First-principles data

We ran r2SCAN+rVV10 on RbCuSe in Pmma and found that its mass that the first step gives off as Se is 11.5 %.
When Ba2ZrSe4 in I4/mmm is calculated with r2SCAN+rVV10, the mass that the first step gives off as Se is 5.8 %.
When AgPSe3 in C2/m is calculated with r2SCAN+rVV10, the mass that the first step gives off as Se is 15.8 %.
When InAlSe3 in R3m is calculated with r2SCAN+rVV10, the mass that the first step gives off as Se is 10.4 %.